Computed values

Compound & Symmetry & System & Method & Remark & Result \\
\hline
Ag3SI & R3 & N substituting for S, 1 in 7 & r2SCAN & - & lattice parameter along the a axis 6.901 Å; c 8.393 Å; average distance from the impurity site to the 6 nearest atoms 2.198 Å; relative change in volume per atom -2.343 % \\
InAlPSb & Pmm2 & neutral Sb-on-P antisite (site 2 of 3), 24-atom cell, from the pure elements & r2SCAN & - & E_f 0.7 eV \\
cadmium chloride & R-3m & sheet, 3-layer stack & LDA & doubtful & harmonic average of the effective mass of holes over crystal directions 1.042 m_0 \\
GaAlSe3 & - & germanium at the gallium position in a sheet, sublattice concentration 1/6 & PBEsol & - & total spin magnetic moment of the cell 1 μB; highest spin moment of any atom 0.133 μB \\